Computed values

We ran HSE06+D3 on C8H12S4 (space group P-1) and found that its theoretical band gap is 2.8 eV.